With r2SCAN meta-GGA, we obtain for an O atom (bonded to 2 In and 1 Ga; 2.78 Å from the defect) at interstitial H (charge -1; as H on metal; nearest metals Ga at 1.6 Å, Ga at 2.4 Å, Zn at 2.5 Å, Zn at 3.0 Å and In at 3.5 Å) in a-InGaZnO (In:Ga:Zn = 2:2:1) (remark: not checked against measurements; a learned potential made the glass; usually not the lowest form at this charge; includes a lasting rearrangement of the glass; without the cell's charged background, about 0.2 eV higher per unit of positive charge; with the core hole its sign may differ) an O 1s binding energy shift without final-state effects, relative to the O average in the defect-free film of -0.07 eV and an O 1s BE shift (initial state only, same atom, defective minus pristine) of 0.15 eV.

With r2SCAN meta-GGA, we obtain for an O atom (bonded to 2 In and 2 Zn; 3.81 Å from the defect) at interstitial H (charge +1; as a hydroxyl; nearest metals Ga at 2.4 Å, In at 2.7 Å, In at 2.8 Å, Ga at 2.9 Å and Zn at 3.0 Å) in amorphous In-Ga-Zn oxide (In:Ga:Zn = 2:1:1) (remark: not checked against measurements; a learned potential made the glass; without the cell's charged background, about 0.2 eV higher per unit of positive charge; with the core hole its sign may differ) an O 1s binding energy shift without final-state effects, relative to the O average in the defect-free film of 0.44 eV and an O 1s BE shift (initial state only, same atom, defective minus pristine) of 0.26 eV.

Calculations on an O atom (bonded to 1 In, 1 Ga and 1 Zn; to 1 In and 2 Ga without the defect; 3.10 Å from the defect) at an O vacancy holding two H (charge +2; as one H on metal and a hydroxyl; the missing O was bonded to 2 Ga and 1 Zn; nearest metals Ga at 1.7 Å, Ga at 1.9 Å, In at 4.0 Å, Ga at 4.0 Å and Zn at 4.2 Å) in low-density a-InGaZnO₄ model with ρ = 5.24 g·cm⁻³ with r2SCAN meta-GGA (remark: not checked against measurements; a learned potential made the glass; without the cell's charged background, about 0.2 eV higher per unit of positive charge; with the core hole its sign may differ) yield an O 1s binding energy shift without final-state effects, relative to the O average in the defect-free film of -0.28 eV and an O 1s BE shift (initial state only, same atom, defective minus pristine) of -0.30 eV.

With r2SCAN meta-GGA, we obtain for an O atom (bonded to 3 In and 1 Ga; 3.69 Å from the defect) at an O vacancy (charge +2; the missing O was bonded to 3 In; nearest metals In at 2.6 Å, In at 2.6 Å, In at 2.7 Å, In at 3.1 Å and In at 3.5 Å) in amorphous In-Ga-Zn oxide (In:Ga:Zn = 3:1:1) (remark: not checked against measurements; a learned potential made the glass; without the cell's charged background, about 0.2 eV higher per unit of positive charge; with the core hole its sign may differ) an O 1s binding energy shift without final-state effects, relative to the O average in the defect-free film of 0.86 eV and an O 1s BE shift (initial state only, same atom, defective minus pristine) of 0.09 eV.

With r2SCAN meta-GGA, we obtain for an O atom (bonded to 3 Ga; 3.01 Å from the defect) at interstitial H (charge +1; as a hydroxyl; nearest metals Ga at 2.3 Å, Ga at 2.6 Å, Ga at 2.7 Å, Ga at 2.8 Å and Ga at 2.9 Å) in non-crystalline Ga₂O₃ (remark: not checked against measurements; a learned potential made the glass; includes a lasting rearrangement of the glass; without the cell's charged background, about 0.2 eV higher per unit of positive charge; with the core hole its sign may differ) an O 1s binding energy shift without final-state effects, relative to the O average in the defect-free film of 0.46 eV and an O 1s BE shift (initial state only, same atom, defective minus pristine) of 0.08 eV.

With r2SCAN meta-GGA, we obtain for an O atom (bonded to 2 In and 2 Zn; 3.83 Å from the defect) at an O vacancy (charge 0; the missing O was bonded to 1 In, 1 Ga and 2 Zn; nearest metals Zn at 1.6 Å, In at 1.9 Å, Zn at 2.3 Å, Ga at 2.5 Å and Zn at 3.2 Å) in a-InGaZnO (In:Ga:Zn = 1:1:2) (remark: not checked against measurements; a learned potential made the glass; it may ionize in a larger cell; includes a lasting rearrangement of the glass; with the core hole its sign may differ) an O 1s binding energy shift without final-state effects, relative to the O average in the defect-free film of 0.03 eV and an O 1s BE shift (initial state only, same atom, defective minus pristine) of -0.12 eV.

Calculations on an O atom (bonded to 2 In and 1 Ga; 3.04 Å from the defect) at interstitial H (charge +1; as a hydroxyl; nearest metals Zn at 2.4 Å, Ga at 2.4 Å, In at 2.4 Å, Ga at 2.8 Å and In at 2.8 Å) in a-InGaZnO (In:Ga:Zn = 1:2:1) with r2SCAN meta-GGA (remark: not checked against measurements; a learned potential made the glass; without the cell's charged background, about 0.2 eV higher per unit of positive charge; with the core hole its sign may differ) yield an O 1s binding energy shift without final-state effects, relative to the O average in the defect-free film of -0.03 eV and an O 1s BE shift (initial state only, same atom, defective minus pristine) of 0.34 eV.

With r2SCAN meta-GGA, we obtain for an O atom (bonded to 2 Ga and 1 Zn; 2.77 Å from the defect) at an O vacancy holding two H (charge +2; as one H on metal and a hydroxyl; the missing O was bonded to 2 Ga and 2 Zn; nearest metals Ga at 1.8 Å, Zn at 2.2 Å, Ga at 2.3 Å, Zn at 2.5 Å and Ga at 3.2 Å) in amorphous Ga-Zn-O with Ga:Zn = 5:1 (remark: not checked against measurements; a learned potential made the glass; without the cell's charged background, about 0.2 eV higher per unit of positive charge; with the core hole its sign may differ) an O 1s binding energy shift without final-state effects, relative to the O average in the defect-free film of 0.45 eV and an O 1s BE shift (initial state only, same atom, defective minus pristine) of 0.06 eV.

Calculations on an O atom (bonded to 3 In and 1 Ga; 2.98 Å from the defect) at an O vacancy (charge 0; the missing O was bonded to 1 In and 2 Ga; nearest metals Ga at 1.5 Å, In at 1.7 Å, Ga at 2.9 Å, In at 3.0 Å and Zn at 3.2 Å) in a-InGaZnO (In:Ga:Zn = 4:2:3) with r2SCAN meta-GGA (remark: not checked against measurements; a learned potential made the glass; with the core hole its sign may differ) yield an O 1s binding energy shift without final-state effects, relative to the O average in the defect-free film of 0.23 eV and an O 1s BE shift (initial state only, same atom, defective minus pristine) of -0.27 eV.

Calculations on an O atom (bonded to 1 In and 3 Zn; 2.93 Å from the defect) at interstitial H (charge -1; as a hydroxyl; nearest metals Zn at 2.4 Å, Zn at 2.5 Å, In at 2.6 Å, In at 2.6 Å and In at 2.8 Å) in amorphous In-Zn-O with In:Zn = 1:2 with r2SCAN meta-GGA (remark: not checked against measurements; a learned potential made the glass; it may ionize in a larger cell; metals trap two of the electrons, and in HSE06 such forms are almost never as stable as charge +1; includes a lasting rearrangement of the glass; without the cell's charged background, about 0.2 eV higher per unit of positive charge; with the core hole its sign may differ) yield an O 1s binding energy shift without final-state effects, relative to the O average in the defect-free film of 0.11 eV and an O 1s BE shift (initial state only, same atom, defective minus pristine) of 0.07 eV.

With r2SCAN meta-GGA, we obtain for an O atom (bonded to 1 In and 3 Zn; 2.76 Å from the defect) at interstitial H (charge -1; as H on metal; nearest metals Zn at 1.6 Å, Zn at 1.8 Å, In at 2.2 Å, Zn at 2.6 Å and Zn at 3.4 Å) in amorphous In-Zn-O with In:Zn = 1:3 (remark: not checked against measurements; a learned potential made the glass; usually not the lowest form at this charge; includes a lasting rearrangement of the glass; without the cell's charged background, about 0.2 eV higher per unit of positive charge; with the core hole its sign may differ) an O 1s binding energy shift without final-state effects, relative to the O average in the defect-free film of -0.35 eV and an O 1s BE shift (initial state only, same atom, defective minus pristine) of 0.06 eV.

With r2SCAN meta-GGA, we obtain for an O atom (bonded to 3 In; 2.57 Å from the defect) at an O vacancy (charge +2; the missing O was bonded to 4 In; nearest metals In at 2.1 Å, In at 2.2 Å, In at 2.3 Å, In at 2.7 Å and In at 3.5 Å) in non-crystalline In₂O₃ (remark: not checked against measurements; a learned potential made the glass; the structure isn't a minimum in HSE06; includes a lasting rearrangement of the glass; without the cell's charged background, about 0.2 eV higher per unit of positive charge; with the core hole its sign may differ) an O 1s binding energy shift without final-state effects, relative to the O average in the defect-free film of -0.25 eV and an O 1s BE shift (initial state only, same atom, defective minus pristine) of 0.15 eV.

Calculations on an O atom (bonded to 2 In and 2 Zn; 2.27 Å from the defect) at interstitial H (charge +1; as a hydroxyl; nearest metals Zn at 2.3 Å, In at 2.4 Å, In at 2.5 Å, Zn at 2.6 Å and In at 3.0 Å) in a-InGaZnO (In:Ga:Zn = 5:1:6) with r2SCAN meta-GGA (remark: not checked against measurements; a learned potential made the glass; without the cell's charged background, about 0.2 eV higher per unit of positive charge; with the core hole its sign may differ) yield an O 1s binding energy shift without final-state effects, relative to the O average in the defect-free film of 0.36 eV and an O 1s BE shift (initial state only, same atom, defective minus pristine) of 0.13 eV.

Calculations on an O atom (bonded to 2 In and 1 Ga; 3.04 Å from the defect) at an O vacancy (charge +2; the missing O was bonded to 3 In and 1 Ga; nearest metals In at 2.1 Å, Ga at 2.1 Å, In at 2.4 Å, In at 2.7 Å and Ga at 3.1 Å) in amorphous In-Ga-O with In:Ga = 2:1 with r2SCAN meta-GGA (remark: not checked against measurements; a learned potential made the glass; without the cell's charged background, about 0.2 eV higher per unit of positive charge; with the core hole its sign may differ) yield an O 1s binding energy shift without final-state effects, relative to the O average in the defect-free film of -0.08 eV and an O 1s BE shift (initial state only, same atom, defective minus pristine) of 0.07 eV.

Calculations on an O atom (bonded to 3 Ga; 3.72 Å from the defect) at interstitial H (charge +1; as a hydroxyl; nearest metals In at 2.4 Å, Ga at 2.5 Å, In at 2.6 Å, Ga at 3.0 Å and Ga at 3.4 Å) in amorphous In-Ga oxide (In:Ga = 1:5) with r2SCAN meta-GGA (remark: not checked against measurements; a learned potential made the glass; without the cell's charged background, about 0.2 eV higher per unit of positive charge; with the core hole its sign may differ) yield an O 1s binding energy shift without final-state effects, relative to the O average in the defect-free film of -0.33 eV and an O 1s BE shift (initial state only, same atom, defective minus pristine) of 0.27 eV.

Calculations on an O atom (bonded to 3 In and 1 Zn; 3.81 Å from the defect) at interstitial H (charge +1; as a hydroxyl; nearest metals In at 2.4 Å, In at 2.5 Å, In at 2.6 Å, In at 2.8 Å and In at 3.3 Å) in amorphous In-Zn-O with In:Zn = 5:1 with r2SCAN meta-GGA (remark: not checked against measurements; a learned potential made the glass; without the cell's charged background, about 0.2 eV higher per unit of positive charge; with the core hole its sign may differ) yield an O 1s binding energy shift without final-state effects, relative to the O average in the defect-free film of -0.15 eV and an O 1s BE shift (initial state only, same atom, defective minus pristine) of 0.05 eV.

Calculations on an O atom (bonded to 3 In and 1 Zn; 3.06 Å from the defect) at an O vacancy (charge +2; the missing O was bonded to 3 In and 1 Ga; nearest metals Ga at 2.2 Å, In at 2.3 Å, In at 2.4 Å, In at 2.5 Å and Zn at 3.2 Å) in a-InGaZnO (In:Ga:Zn = 3:1:2) with r2SCAN meta-GGA (remark: not checked against measurements; a learned potential made the glass; without the cell's charged background, about 0.2 eV higher per unit of positive charge; with the core hole its sign may differ) yield an O 1s binding energy shift without final-state effects, relative to the O average in the defect-free film of 0.57 eV and an O 1s BE shift (initial state only, same atom, defective minus pristine) of 0.28 eV.

With r2SCAN meta-GGA, we obtain for an O atom (bonded to 3 In and 1 Zn; 3.04 Å from the defect) at an O vacancy holding two H (charge 0; as two H on metals; the missing O was bonded to 2 In and 1 Zn; nearest metals Zn at 1.9 Å, In at 2.0 Å, In at 2.1 Å, In at 3.1 Å and In at 3.4 Å) in amorphous In-Zn-O with In:Zn = 1:1 (remark: not checked against measurements; a learned potential made the glass; includes a lasting rearrangement of the glass; with the core hole its sign may differ) an O 1s binding energy shift without final-state effects, relative to the O average in the defect-free film of -0.07 eV and an O 1s BE shift (initial state only, same atom, defective minus pristine) of -0.04 eV.

With r2SCAN meta-GGA, we obtain for an O atom (bonded to 3 Ga; 2.73 Å from the defect) at an O vacancy holding two H (charge 0; as two H on metals; the missing O was bonded to 1 Ga and 3 Zn; nearest metals Zn at 2.0 Å, Zn at 2.1 Å, Ga at 2.6 Å, Zn at 2.8 Å and Zn at 3.3 Å) in a-InGaZnO (In:Ga:Zn = 1:3:6) (remark: not checked against measurements; a learned potential made the glass; with the core hole its sign may differ) an O 1s binding energy shift without final-state effects, relative to the O average in the defect-free film of 0.62 eV and an O 1s BE shift (initial state only, same atom, defective minus pristine) of -0.14 eV.

With r2SCAN meta-GGA, we obtain for an O atom (bonded to 1 In and 2 Ga; 3.41 Å from the defect) at an O vacancy (charge 0; the missing O was bonded to 3 In; nearest metals In at 1.7 Å, In at 1.9 Å, In at 2.6 Å, Ga at 3.4 Å and Ga at 3.5 Å) in amorphous In-Ga-O with In:Ga = 1:1 (remark: not checked against measurements; a learned potential made the glass; with the core hole its sign may differ) an O 1s binding energy shift without final-state effects, relative to the O average in the defect-free film of 0.06 eV and an O 1s BE shift (initial state only, same atom, defective minus pristine) of -0.03 eV.

Calculations on an O atom (bonded to 4 In; 3.19 Å from the defect) at interstitial H (charge -1; as a hydroxyl; nearest metals In at 2.4 Å, In at 2.5 Å, In at 2.6 Å, In at 2.7 Å and In at 2.9 Å) in a-InGaZnO (In:Ga:Zn = 10:1:1) with r2SCAN meta-GGA (remark: not checked against measurements; a learned potential made the glass; the structure isn't a minimum in HSE06; it may ionize in a larger cell; metals trap two of the electrons, and in HSE06 such forms are almost never as stable as charge +1; includes a lasting rearrangement of the glass; without the cell's charged background, about 0.2 eV higher per unit of positive charge; with the core hole its sign may differ) yield an O 1s binding energy shift without final-state effects, relative to the O average in the defect-free film of 0.01 eV and an O 1s BE shift (initial state only, same atom, defective minus pristine) of -0.17 eV.